DFT results

Within DFT (r2SCAN), tetragonal ordered SrIn1.5Ga2.5 (P-4m2) is found to have a V/N of 24 A^3/atom. orthorhombic AlTa3Te6 (Pnma) was studied in r2SCAN+rVV10, where its V/N equals 27 A^3/atom. Within r2SCAN+rVV10, cubic BiSb4S8 (F-43m) is found to have a V/N of 28 A^3/atom. monoclinic TaZn2Al5 (C2/m) was studied in DFT (r2SCAN), where its V/N equals 16 A^3/atom. hexagonal Cs2Rb4BiSb (P-6m2) was studied in r2SCAN+rVV10, where its V/N equals 52 A^3/atom. orthorhombic Ba4LuSbO8 (Cmmm) was studied in DFT (r2SCAN), where its V/N equals 17 A^3/atom. cubic Nb6IrSn (Pm-3) was studied in DFT (r2SCAN), where its V/N equals 18 A^3/atom. InGaBi (P21/m) was studied in r2SCAN+rVV10, where its V/N equals 26 A^3/atom.